We ran RPBE on rescaled PBEsol geometries on the surface step with line direction [11̄0] on the (110) plane of Mo (Im3̄m, #229) (one atomic layer in height, derived from (9 9 2̄) without reconstruction, steps separated by terraces of width 14.1 Å) (remark: the same calculation in r2SCAN+rVV10 missed its lab check) and found that its step energy per repeat unit along the edge is 692 meV and its step energy per unit length is 154.2 meV/Å.

When an isolated pair of neutral Al and Ru atoms (lowest electronic state found, classical scattering by the repulsive part of the potential, by centre-of-mass energy) is calculated with scalar-relativistic LDA (remark: not checked against measurements), the diffusion cross section at 100 eV is 3.53 Å², the diffusion cross section at 300 eV is 2.15 Å², the diffusion cross section at 1000 eV is 1.07 Å² and the diffusion cross section at 3000 eV is 0.512 Å².

We ran dielectric-dependent range-separated hybrid r²SCAN on Co on Mo's site in free-standing monolayer 2H-MoS2 and found that its favoured charge state q for EF in the middle of the gap is 0.00 e, its maximum stable defect charge q_max is 1 e and its lowest accessible stable charge state q is -2 e.

We ran optB88-vdW//rev-vdW-DF2 on Zn adlayer on the Cu(111) surface (periodic surface cell of 0.9 square nanometres) (remark: not checked against measurements; lies above a mixture of thinner and denser layers in rev-vdW-DF2) and found that its E_ads per adsorbate at 4.4 nm⁻² (average, negative = bound) is -1.19 eV, its E_ads per adsorbate at 6.7 nm⁻² (average, negative = bound) is -1.21 eV, its E_ads per adsorbate at 8.9 nm⁻² (average, negative = bound) is -1.24 eV, its E_ads per adsorbate at 11.1 nm⁻² (average, negative = bound) is -1.27 eV, its E_ads per adsorbate at 13.3 nm⁻² (average, negative = bound) is -1.29 eV and its E_ads per adsorbate at 15.5 nm⁻² (average, negative = bound) is -1.32 eV.

When gaseous [BMe2(NEt2)]2 is calculated with PBE0-D3(BJ), the magnitude of the dipole moment is 0.83 D, the HOMO energy level is -7.10 eV, the calculated HOMO-LUMO energy gap is 6.86 eV, the ZPE is 1168.4 kJ/mol, the standard molar entropy S°_m(298 K) is 566 J/(mol K) and the harmonic vibrational frequency of the most intense IR band is 1028 cm^-1.

When an In atom (bonded to 6 O; to 5 O without the defect; 2.95 Å from the defect) at interstitial H (charge -1; as a hydroxyl; nearest metals Zn at 2.5 Å, Zn at 2.5 Å, Ga at 2.7 Å, In at 2.9 Å and Ga at 3.0 Å) in InGaZnO₄ in the amorphous phase is calculated with DFT-r2SCAN (remark: such values missed their lab check, which had only other elements; a learned potential made the glass; it may ionize in a larger cell; metals trap two of the electrons, and in HSE06 such forms are almost never as stable as charge +1), the ¹¹⁵In nuclear quadrupole coupling constant (C_Q) is -218 MHz and the asymmetry parameter of the nuclear quadrupole interaction is 0.45.

When the reaction [C3H7O]* + HfCp(NMe2)3 → NMe2* + [C3H7O]Hf(C5H5)(NMe2)2 (HfCp(NMe2)3 = (cyclopentadienyl)tris(dimethylamido)hafnium) at a full inhibitor layer of isopropanol (bound by iPrOH → C3H7O* + ½ H2; 3.8 per nm²) on bare ruthenium(0001) (1.57 nm² periodic slab model) is calculated with r²SCAN+rVV10 (remark: not checked against measurements; the separated products may be too high), the ΔE_rxn (separated reactants → separated products) is -0.10 eV.

When the reaction NH3(g) + CH3* → NH2* + CH4(g) (exchange with a surface group; the molecule's H atom bonds to the surface group's C atom, and the rest of the molecule stays on the surface) at a surface Ga atom on strained H/GaN(0001) (ε∥ = +1.5%, H-covered away from the active site) (H coverage of 3/4 monolayer, adjacent Ga-H group, surface supercell of 1.08 nm²) is calculated with r²SCAN+rVV10, the qB(reacting Ga, TS) is 1.64 e, the qB(reacting C, TS) is -0.43 e, the qB(reacting N, TS) is -1.26 e and the qB(reacting H, TS) is 0.34 e.

When a hydrogen substitutional on nitrogen in β-Si₃N₄ (N 2c site on the threefold axis, +2 charge state, free-carrier scattering neglected, defect concentration 1 × 10²⁰ cm⁻³, directionally averaged) is calculated with r²SCAN + T-matrix and Boltzmann transport (remark: this method missed its lab check on dopants that give free carriers; the defect's scattering is probably a little low; this method makes the pure crystal's conductivity far too high; rough, as a distortion around the defect is nearly unstable), the κL (300 K, defect IFC perturbation only) is 98.7 W m⁻¹ K⁻¹.

When a polar o-phase (Pca21) Hf₀.₅Zr₀.₅O₂ (101) film with 8 layers of metal ions and vacuum on both sides (c-axis polarization, alternating hafnium and zirconium planes, uptake of 4 H₂O per face, negative face gaining 1 H⁺ from the positive face, both per 37 Å² cell) is calculated with r²SCAN+rVV10 (remark: not checked against measurements), the relaxation of the metal-layer spacing d_1,2 compared with the bulk crystal (first layer on the positive side of the polarization) is 1.6 %, the relaxation of the metal-layer spacing d_2,3 compared with the bulk crystal (first layer on the positive side of the polarization) is -2.7 %, the relaxation of the metal-layer spacing d_3,4 compared with the bulk crystal (first layer on the positive side of the polarization) is 2.0 %, the relaxation of the metal-layer spacing d_4,5 compared with the bulk crystal (first layer on the positive side of the polarization) is -0.8 %, the relaxation of the metal-layer spacing d_5,6 compared with the bulk crystal (first layer on the positive side of the polarization) is 0.1 % and the relaxation of the metal-layer spacing d_6,7 compared with the bulk crystal (first layer on the positive side of the polarization) is -0.1 %.

When the reaction Hf(NEtMe)4 → Hf(NEtMe)3* + NEtMe* (dissociative adsorption) on adsorbate-free Ge(100) reconstructed p(2×2) with buckled dimers (1.28 nm² simulation cell) is calculated with r²SCAN+rVV10, the ΔE_ZPE of adsorption, prior to reaction is 0.03 eV and the difference in zero-point energy between the product and the separated reactants (product minus reactants) is 0.04 eV.

We ran rev-vdW-DF2 on CO₂ on Al/Ni-terminated NiAl(110) and found that its ΔZPE_ads is -0.01 eV, its q_ads (Bader) is -1.46 e, its adsorption-induced work function change at a coverage of one adsorbate per 0.94 nm² is 0.37 eV and its highest harmonic vibrational frequency of the adsorbate is 1292 cm^-1.